Simulation summary

- the reaction Al(CH3)3I* → Al(CH3)3* + I* on Al/Sc-terminated Al3Sc(111): RPBE//rev-vdW-DF2 (remark: this method puts whole depositions too far uphill; an adsorbate has partly split) Δ$_r$E for separately adsorbed species -0.22 eV
- C$_2$H$_2$* → CHC* + H* on the Si-terminated CoSi$_2$(111) surface: optB88-vdW//rev-vdW-DF2 (remark: not checked against measurements) Δ$_r$E for separately adsorbed species 0.92 eV
- scission of surface-bound CH$_2$NCH$_2$ into surface-bound CH$_2$N and CH$_2$ on the N/Ti termination of TiN(100): rev-vdW-DF2 (remark: not checked against measurements) Δ$_r$E for separately adsorbed species 1.09 eV
- hydroxylated ZrO$_2$($\bar{1}$11) in the monoclinic phase, with 4.5 bridging OH/nm², reaction O-H* + HfCl4 → O-HfCl3* + HCl at a full inhibitor layer of ethanol (bound by EtOH + OH* → C2H5O* + H2O; 4.5 per nm²), less one molecule per cell,, 1.33 nm² cell: r²SCAN+rVV10 (remark: not checked against measurements) net reaction energy with reactants and products at infinite separation -1.76 eV